Calculated properties

1. the reaction MoF5* + H* → MoF4* + HF* on Mo/N-terminated β-Mo2N(001): rev-vdW-DF2 (remark: this method puts whole depositions too far uphill) reaction energy (each species adsorbed separately) 1.09 eV
2. Pca2₁ HfO2 with 6.25% Nd on cation sites, compensated by vacancies on 1.56% of O sites, uniform switching with polar-spacer interchange, (111) film, ε_biax = 0%, one quasirandom Hf30Nd2O63 cell: r2SCAN meta-GGA (remark: not checked against measurements) switching barrier 65.7 meV per formula unit, energy of the reversed state relative to the start, with the dopants left in place 22.8 meV per formula unit, spontaneous polarization (half the charge switched along c) 45.9 μC/cm²
3. alpha-quartz silica (P3_221), copper-aluminum pair (Cu_i–Al_Si), charge +1, C1 symmetry, local vibrational mode: the 2nd highest of 2, mostly of atoms other than the defect's Al, in a phonon gap: PBEsol at r2SCAN's lattice (remark: its lab check passed, but had no case like this; may lie within the host's longitudinal optical band) harmonic wavenumber 881 cm-1
4. Lu-doped m-HfO2 (P21/c), 6.25 cat% Lu, with 1.56% compensating O vacancies, 0% biaxial strain relative to the polar phase's (111) plane, lowest-energy orientation for this phase, one Hf30Lu2O63 SQS cell: DFT (PBEsol) (remark: not checked against measurements; the monoclinic phase is strongly distorted) shortest edge of the pseudocubic cell 5.065 Å, middle edge of the pseudocubic cell 5.168 Å, longest edge of the pseudocubic cell 5.384 Å
5. W substituting for Al at the Σ3 (112)[1-10] symmetric tilt grain boundary in L12 Al3Sc, one solute atom per 1.64 nm²: DFT (PBEsol) (remark: not checked against measurements; the cut leaves faces that lie above the crystal's plain ones) Rice-Wang change in the work of separation per solute atom (negative if embrittling) (solute at its most stable site on either fracture surface) 0.40 eV
6. diffusion of the B interstitial or interstitialcy along the Σ3 (112)[1-10] symmetric tilt grain boundary in diamond-cubic Si, charge 0: DD-PBE0 (remark: not checked against measurements; a filled level lies in the conduction band, so the defect's own charge may not be the cell's; its electronic state is unsure) segregation energy from the same defect in bulk Si (negative if bound) -1.16 eV
7. Hf/Rh(100), single adatom at a close-packed step: transition-state theory on r2SCAN+rVV10 with PBEsol's prefactor (remark: this method missed its lab check on barriers; the program warned about an electronic state; the slab's magnetism may be an artefact) rate per path of descending the step by a hop (25 °C) 2.7e-18 s⁻¹, rate per path of descending the step by a hop (100 °C) 2.7e-12 s⁻¹, rate per path of descending the step by a hop (250 °C) 1.8e-05 s⁻¹, rate per path of descending the step by a hop (400 °C) 0.11 s⁻¹
8. 4H-silicon carbide, fluorine interstitial defect adjacent to a substitutional vanadium impurity at the silicon site, 4H polytype, charge -1, spin 1/2, on the hexagonal site of Si, about Cs symmetry, nucleus: Si with 4 C at 1.84 to 1.89 Å, 3.11 Å from the atom with the most spin, mean of 2 alike: DD-PBE0 on HSE06 geometries (remark: a mean over unlike nuclei or directions) net spin on the atom (in its Voronoi cell) 0.004 electrons
9. amorphous In-Ga mixed oxide with a molar In-to-Ga ratio of 1:5, O atom (bonded to 3 Ga; 3.19 Å from the defect) at an O vacancy (charge +2; the missing O was bonded to 1 In and 2 Ga; nearest metals Ga at 2.5 Å, In at 2.7 Å, In at 3.4 Å, Ga at 3.6 Å and Ga at 3.7 Å): LAK on r2SCAN geometries (remark: such values missed their lab check; a learned potential made the glass; includes a lasting rearrangement of the glass) quadrupole coupling C_Q of ¹⁷O 4.97 MHz
10. the reaction SiCl2I* → SiCl2* + I* on Mo/Si-terminated tetragonal MoSi2(110): harmonic transition-state theory on rev-vdW-DF2 (remark: this method missed its lab check on barriers) log10 of the backward rate constant in s⁻¹ (300 °C, per site at unit coverages) 11.8
11. monolayer boron phosphide on a polar monolayer of CuInP2Se6, 2×2 on 1×1 cells, the polar layer strained to fit, the polar layer's dipole away from boron phosphide, which lies on its side without the Cu: r2SCAN+rVV10 (remark: not checked against measurements) valence band maximum relative to the vacuum above (at K in the supercell's folded zone) -5.327 eV, share of the valence band maximum on layer 1 from the bottom 5 %, share of the valence band maximum on layer 2 from the bottom 95 %, conduction band minimum relative to the vacuum above (at Γ in the supercell's folded zone) -4.482 eV, share of the conduction band minimum on layer 1 from the bottom 98 %, share of the conduction band minimum on layer 2 from the bottom 2 %
12. bilayer of PtSSe (S-Pt-Se from the bottom) on PtSSe (Se-Pt-S from the bottom) sliding from AcB CaB to AcB AbC stacking, stacking sequence read from the bottom up, capital letters denote anions: r2SCAN+rVV10 (remark: not checked against measurements) lattice constant (fixed at the lone layer's) 3.607 Å, magnitude of the electrostatic potential step across a lone PtSSe layer on this lattice 0.737 V, change in the electrostatic potential step (vacuum above minus below) 193.0 mV, switchable 2D polarization (half the magnitude of the change in the vertical dipole per area) 0.854 pC/m, interlayer binding energy 20.67 meV/Å², sliding barrier 26.31 meV per unit cell